First-principles data

gaseous MnBr(CO), name: bromo(carbonyl)manganese by ωB97M-V without VV10//ωB97X-D3(BJ) => dipole moment μ 2.35 D
fcc copper, point defect Sc_{Cu} by RPBE (remark: the same calculation in PBEsol missed its lab check) => isotropic elastic dipole (positive for lattice expansion) 7.6 eV
third intermediate in the aqueous cleavage of the Si-N bond of Si(NH2)2F-NHSiH3 (a cluster model of silicon nitride) by water, 2 further explicit waters, in pure water, associative path; at this point: adduct by B3LYP-D4/C-PCM => Si–N(leaving group) distance 1.965 Å, length of the new Si-O bond 1.640 Å, ∠(new ligand–central atom–leaving group) 93 deg
amorphous multicomponent oxide with In, Ga and Zn cations in a mole ratio of 3:1:1, O atom (bonded to 4 In at 2.13 to 2.19 Å), non-defective cell, melt-quench realization 1 by r²SCAN with semicore states (remark: such values missed their lab check; a learned potential made the glass) => NQCC C_Q for ¹⁷O 2.35 MHz
dried amorphous SiO2 surface with strained, exposed Si and a free OH density of 1.4 nm⁻², C atom (in C3H9Si; bonded to 3 H and Si; one of 3 alike) of the adsorbed product of the step O-H* + SiMe3(NMe2) → O-SiMe3* + HNMe2, areal coverage of 0.69 per square nanometer by PBEsol ΔSCF on r²SCAN+rVV10 geometries (remark: its lab check passed, but had no case like this; one small patch, and a learned potential made the glass; the surface is metastable, as it has a lower form; the product may have lower forms) => C 1s binding energy (referenced to the vacuum level of the adsorbate-free surface, calibrated to one measured line) 289.64 eV
amorphous In-Ga-Zn oxide (In:Ga:Zn = 1:1:4), Zn atom (with a share of the trapped electrons; neighbours O at 1.89, 2.02 and 2.06 Å; nearest metal Ga at 2.35 Å; 2.35 Å from the defect) at interstitial H (charge -1; as a hydroxyl; nearest metals Zn at 2.3 Å, In at 2.6 Å, Ga at 2.7 Å, In at 2.8 Å and Ga at 2.8 Å) by LAK on r²SCAN geometries (remark: such values missed their lab check; a learned potential made the glass; it may ionize in a larger cell; metals trap two of the electrons, and in HSE06 such forms are almost never as stable as charge +1) => C_Q(⁶⁷Zn) -29.2 MHz, electric-field-gradient (EFG) asymmetry η 0.32
Si(100)-(2×1), with one H on each dimer atom, etch step (*Si)2(*SiH)SiH + HCl(g) → (*Si)2SiHCl + *SiH2 (HCl breaking the Si-Si dimer bond), 1.18 nm² cell by rev-vdW-DF2//r²SCAN+rVV10 (remark: r2SCAN+rVV10 missed its lab check on barriers) => activation energy from the adsorbed state 1.21 eV, energy of the transition state relative to the isolated reactants 1.08 eV, backward reaction barrier 1.98 eV, overall barrier height, max(Ej − Ei) for state j after state i 1.21 eV
OH-terminated amorphous Al2O3 (7.2 OH nm⁻²), reaction Ru(tmm)(CO)3 → Ru(tmm)(CO)2* + CO (Ru(tmm)(CO)3 = tricarbonyl(trimethylenemethane)ruthenium) at a full inhibitor layer of aniline (bound by aniline + OH* → C6H6N* + H2O; 4.5 per nm²), lateral cell area 1.11 nm², under 10 Pa of gas by transition-state theory on r²SCAN+rVV10 (remark: not checked against measurements; a surface atom is drawn up, over an unknown barrier; from a constrained structure, not a true saddle; one patch of a glass that a learned potential made; the final products' energy is unknown; the slab has a lower form; with estimated vibrations) => log10(r_net / s⁻¹) per site at 150 °C, competing reactions neglected -73.6, log10(r_net / s⁻¹) per site at 250 °C, competing reactions neglected -59.6, log10(r_net / s⁻¹) per site at 350 °C, competing reactions neglected -50.1
Σ19 (331)[1-10] symmetric tilt grain boundary in bcc Ta by r²SCAN + Landauer transport (remark: this method missed its lab check; may depend on the cell's size) => specific resistance 0.816 fΩ m², mean electron reflectance 58.3 %, Landauer–Büttiker conductance per unit area 0.7148 ×10¹⁵ S/m²
CHOH* → COH* + H* on the Al-terminated RuAl(100) surface by r²SCAN+rVV10//rev-vdW-DF2 (remark: the same calculation in rev-vdW-DF2 missed its lab check) => activation energy from the adsorbed reactant 1.20 eV
gallium mononitride in P63mc, #186, wurtzite-type, stretched along [0001] with transverse and shear stresses relaxed to zero by r2SCAN => tensile Cauchy stress σ at a strain of 13.4% 34.6 GPa, tensile Cauchy stress σ at a strain of 15% 33.5 GPa, tensile Cauchy stress σ at a strain of 17.5% 27.3 GPa
gaseous TiCl2(NH3), name: amminedichlorotitanium by binary-encounter-Bethe (BEB) theory on Hartree-Fock orbitals with an ωB97M-V threshold (remark: not checked against measurements; Hartree-Fock's electronic state may differ from DFT's) => total electron impact ionisation cross-section at 8 eV 0.0616 Å², total electron impact ionisation cross-section at 10 eV 0.219 Å², total electron impact ionisation cross-section at 12 eV 0.564 Å², total electron impact ionisation cross-section at 15 eV 2.54 Å², total electron impact ionisation cross-section at 20 eV 5.53 Å², total electron impact ionisation cross-section at 30 eV 9.45 Å²